DFT results

formula & space group & functional & result & lab value \\
\hline
cubic Li & Im-3m & optB88-vdW & DOS within ~0.2 eV of EF 0.474 states/eV per atom; Fermi velocity averaged over the Fermi surface 8.410 10⁵ m/s; Voigt–Reuss–Hill shear modulus 4.65 GPa; Hill-averaged Young's modulus 12.57 GPa; second-order elastic constant C11 14.90 GPa; second-order elastic constant C12 13.85 GPa & shear modulus 4.3 GPa (bcc), Young's modulus 11.7 GPa (bcc), C11 13.5 GPa (cubic, single crystal, 298 K, adiabatic), C12 11.4 GPa (bcc, 298 K) \\
trigonal SnMoSe4 (tin molybdenum selenide) & P-3m1 & rev-vdW-DF2 & DOS within ~0.4 eV of EF 0.303 states/eV per atom & - \\